compound & functional & shortest interatomic distance across the interface [Å] & dipole potential step across the interface [eV] \\
\hline
cubic ScAs(100)/tetragonal Sr$_{2}$TiO$_{4}$(001), fit 2 & r2SCAN+rVV10 & 1.97 & 2.66 \\
Pm-3m FeRh(110) on Cmc21 BaMgF4(010) & r2SCAN+rVV10 & 2.11 & 1.66 \\
β′-NbRu(111)/trigonal Si$_{3}$N$_{4}$(10-10) & r2SCAN+rVV10 & 1.97 & -0.837 \\
fcc Ni(100)/ferroelectric orthorhombic ZrO$_{2}$(100) & r2SCAN+rVV10 & 1.96 & 0.559 \\
Ia-3 Lu2O3(100) on F-43m BP(100) & r2SCAN+rVV10 & 1.39 & -0.843 \\
tetragonal Ta$_{2}$Si(101)/β-FeSi$_{2}$(110) & r2SCAN+rVV10 & 2.36 & -0.680 \\
tetragonal CrO$_{2}$(110)/cubic Si(100) & r2SCAN+rVV10 & 1.63 & 0.992 \\
Fm-3m Al(111) on C2/m MnPS3(001) & r2SCAN+rVV10 & 3.22 & -0.0605 \\